compound & system & method & remark & one-third of the trace of the ¹⁷O hyperfine tensor [MHz] & principal ¹⁷O HFCC (smallest in magnitude) [MHz] & intermediate-magnitude principal component of the oxygen-17 hyperfine interaction [MHz] & principal ¹⁷O HFCC (largest in magnitude) [MHz] \\
\hline
amorphous InGaZnO$_{4}$ & O atom (neighbours Ga at 1.85 Å (which has 4 O), Zn at 1.97 Å (4 O), Zn at 1.98 Å (4 O); 6.16 Å from the defect) at an O vacancy holding one H (charge 0; as H on metal; the missing O was bonded to 3 In and 1 Zn; nearest metals In at 2.1 Å, Zn at 2.3 Å, In at 2.5 Å, In at 2.8 Å and Ga at 3.0 Å) & HSE06 on r2SCAN geometries & not checked against measurements; a learned potential made the glass; this form is never the stable one in HSE06 & -67.0 & -56.3 & -56.6 & -88.0 \\
amorphous Ga-Zn mixed oxide with a molar Ga-to-Zn ratio of 1:2 & O atom (neighbours Ga at 1.86 Å (which has 5 O), Zn at 1.91 Å (4 O), Zn at 1.94 Å (4 O); 2.46 Å from the defect) at interstitial H (charge 0; as H on metal; nearest metals Zn at 1.8 Å, Zn at 1.8 Å, Zn at 2.0 Å, Zn at 2.6 Å and Ga at 2.8 Å) & HSE06 on r2SCAN geometries & a learned potential made the glass; the structure isn't a minimum in HSE06; this form is never the stable one in HSE06 & -7.6 & 6.9 & 7.0 & -36.7 \\
amorphous In-Ga-Zn oxide (In:Ga:Zn = 1:2:1) & O atom (neighbours Zn at 2.05 Å (which has 4 O), Zn at 2.07 Å (4 O), In at 2.15 Å (4 O), In at 2.17 Å (5 O); 2.92 Å from the defect) at an O vacancy (charge +1; the missing O was bonded to 3 In and 1 Ga; nearest metals In at 2.4 Å, In at 2.4 Å, In at 2.6 Å, Ga at 2.9 Å and Zn at 3.1 Å) & HSE06 on r2SCAN geometries & not checked against measurements; a learned potential made the glass; it may ionize in a larger cell; this form is never the stable one in HSE06 & -105 & -90.0 & -91.0 & -134 \\
amorphous In-Ga mixed oxide with a molar In-to-Ga ratio of 1:2 & O atom (neighbours Ga at 1.79 Å (which has 3 O), In at 2.12 Å (5 O), In at 2.22 Å (7 O); 2.72 Å from the defect) at an O vacancy (charge +1; the missing O was bonded to 2 Ga; nearest metals Ga at 1.7 Å, Ga at 1.9 Å, Ga at 2.6 Å, In at 3.3 Å and In at 3.6 Å) & HSE06 on r2SCAN geometries & not checked against measurements; a learned potential made the glass; this form is never the stable one in HSE06 & -43.6 & -28.4 & -29.5 & -72.8 \\
amorphous In-Ga-Zn oxide (In:Ga:Zn = 3:2:1) & O atom (neighbours In at 2.11 Å (which has 5 O), In at 2.11 Å (4 O), In at 2.16 Å (6 O); 2.92 Å from the defect) at an O vacancy (charge +1; the missing O was bonded to 2 In and 1 Ga; nearest metals In at 1.8 Å, In at 2.1 Å, Ga at 2.3 Å, In at 3.0 Å and Ga at 3.4 Å) & HSE06 on r2SCAN geometries & not checked against measurements; a learned potential made the glass; it may ionize in a larger cell; this form is never the stable one in HSE06 & -50.4 & -37.3 & -37.4 & -76.6 \\
amorphous indium gallium zinc oxide with an atomic ratio of In:Ga:Zn = 1:3:2 & O atom (neighbours Ga at 1.89 Å (which has 4 O), Ga at 1.95 Å (3 O), In at 2.24 Å (6 O), In at 2.32 Å (6 O); 3.28 Å from the defect) at an O vacancy holding one H (charge 0; as H on metal; the missing O was bonded to 2 Ga and 1 Zn; nearest metals Ga at 1.7 Å, Zn at 1.9 Å, Ga at 1.9 Å, Ga at 2.9 Å and Zn at 3.5 Å) & HSE06 on r2SCAN geometries & not checked against measurements; a learned potential made the glass; this form is never the stable one in HSE06 & -71.4 & -59.6 & -59.9 & -94.6 \\
amorphous indium gallium zinc oxide with an atomic ratio of In:Ga:Zn = 1:1:2 & O atom (neighbours Ga at 1.78 Å (which has 3 O), Zn at 1.90 Å (4 O), In at 2.10 Å (5 O); 2.86 Å from the defect) at an O vacancy (charge +1; the missing O was bonded to 1 In and 2 Ga; nearest metals Ga at 1.8 Å, Ga at 1.8 Å, In at 2.3 Å, Zn at 3.1 Å and Ga at 3.4 Å) & LAK on r2SCAN geometries & not checked against measurements; a learned potential made the glass; this form is never the stable one in HSE06 & -26.7 & -17.1 & -17.7 & -45.4 \\
amorphous Ga-Zn mixed oxide with a molar Ga-to-Zn ratio of 2:1 & O atom (neighbours Ga at 1.89 Å (which has 4 O), Ga at 1.91 Å (4 O), Ga at 1.96 Å (4 O); 1.65 Å from the defect) at an O vacancy (charge +1; the missing O was bonded to 3 Ga; nearest metals Ga at 1.6 Å, Ga at 1.8 Å, Ga at 1.9 Å, Ga at 3.3 Å and Zn at 3.5 Å) & LAK on r2SCAN geometries & not checked against measurements; a learned potential made the glass; it may ionize in a larger cell; this form is never the stable one in HSE06 & -145 & -136 & -137 & -163 \\
amorphous In-Ga-Zn oxide (In:Ga:Zn = 10:1:1) & O atom (neighbours Zn at 1.98 Å (which has 4 O), In at 2.17 Å (5 O), In at 2.19 Å (5 O), In at 2.47 Å (6 O); 2.48 Å from the defect) at interstitial H (charge 0; as H on metal; nearest metals Zn at 1.7 Å, In at 2.2 Å, In at 2.8 Å, In at 3.0 Å and Ga at 3.2 Å) & HSE06 on r2SCAN geometries & a learned potential made the glass; the structure isn't a minimum in HSE06; this form is never the stable one in HSE06 & -24.8 & -4.8 & -4.9 & -64.5 \\
amorphous indium gallium zinc oxide with an atomic ratio of In:Ga:Zn = 1:4:1 & O atom (neighbours Ga at 1.84 Å (which has 3 O), Ga at 1.85 Å (4 O), Zn at 1.98 Å (4 O); 3.17 Å from the defect) at an O vacancy (charge +1; the missing O was bonded to 2 Ga and 1 Zn; nearest metals Zn at 1.8 Å, Ga at 1.8 Å, Ga at 2.3 Å, Zn at 3.5 Å and In at 3.6 Å) & r2SCAN & not checked against measurements; a learned potential made the glass; this form is never the stable one in HSE06 & -45.5 & -29.8 & -30.1 & -76.5 \\
amorphous indium gallium zinc oxide with an atomic ratio of In:Ga:Zn = 4:1:1 & O atom (neighbours In at 2.10 Å (which has 4 O), In at 2.12 Å (4 O), In at 2.27 Å (6 O), In at 2.36 Å (6 O); 2.73 Å from the defect) at an O vacancy (charge +1; the missing O was bonded to 4 In; nearest metals In at 1.8 Å, In at 2.1 Å, In at 2.2 Å, In at 2.6 Å and In at 3.6 Å) & HSE06 on r2SCAN geometries & not checked against measurements; a learned potential made the glass; this form is never the stable one in HSE06 & -61.5 & -48.7 & -49.0 & -86.7 \\
amorphous Ga$_{2}$O$_{3}$ & O atom (neighbours Ga at 1.82 Å (which has 3 O), Ga at 1.87 Å (5 O), Ga at 1.93 Å (5 O); 6.1 Å from the defect) at an O vacancy holding one H (charge 0; as H on metal; the missing O was bonded to 3 Ga; nearest metals Ga at 1.8 Å, Ga at 1.8 Å, Ga at 1.9 Å, Ga at 3.1 Å and Ga at 3.7 Å) & r2SCAN & not checked against measurements; a learned potential made the glass; this form is never the stable one in HSE06 & -62.2 & -51.6 & -51.9 & -83.2 \\
amorphous In-Ga mixed oxide with a molar In-to-Ga ratio of 3:1 & O atom (neighbours Ga at 1.91 Å (which has 5 O), In at 2.15 Å (5 O), In at 2.20 Å (5 O), In at 2.51 Å (6 O); 2.63 Å from the defect) at an O vacancy (charge +1; the missing O was bonded to 3 In and 1 Ga; nearest metals In at 2.1 Å, In at 2.1 Å, Ga at 2.4 Å, In at 2.6 Å and In at 3.6 Å) & LAK on r2SCAN geometries & not checked against measurements; a learned potential made the glass; it may ionize in a larger cell; this form is never the stable one in HSE06 & -47.7 & -39.8 & -40.1 & -63.3 \\
amorphous In-Ga mixed oxide with a molar In-to-Ga ratio of 1:5 & O atom (neighbours Ga at 1.88 Å (which has 4 O), Ga at 1.90 Å (4 O), Ga at 2.01 Å (4 O); 2.87 Å from the defect) at an O vacancy (charge +1; the missing O was bonded to 3 Ga; nearest metals Ga at 1.7 Å, Ga at 1.9 Å, Ga at 2.2 Å, Ga at 3.4 Å and Ga at 3.5 Å) & r2SCAN & not checked against measurements; a learned potential made the glass; this form is never the stable one in HSE06 & -94.0 & -79.0 & -79.0 & -125 \\
amorphous Ga-Zn mixed oxide with a molar Ga-to-Zn ratio of 5:1 & O atom (neighbours Ga at 1.88 Å (which has 4 O), Ga at 1.88 Å (4 O), Ga at 1.92 Å (3 O); 2.96 Å from the defect) at an O vacancy holding one H (charge 0; as H on metal; the missing O was bonded to 2 Ga and 1 Zn; nearest metals Ga at 1.6 Å, Ga at 1.8 Å, Zn at 2.2 Å, Ga at 2.9 Å and Ga at 3.1 Å) & r2SCAN & not checked against measurements; a learned potential made the glass; it may ionize in a larger cell; this form is never the stable one in HSE06 & -62.9 & -51.1 & -51.3 & -86.1 \\